| Compound | Symmetry | System | Method | Result |
|---|---|---|---|---|
| rhombohedral CaZrN$_{2}$ | No. 166 | in the SrZrN$_{2}$ lattice | HSE06 | calculated E$_{g}$ (direct) 2.229 eV |
| PtNiPb2O6 | R3 | - | r²SCAN | density of states within about 0.2 eV of the Fermi energy 0.233 states/eV per atom; spin polarisation of the electronic states near the Fermi level -15.96 %; largest atomic spin magnetic moment 1.617 μ_B |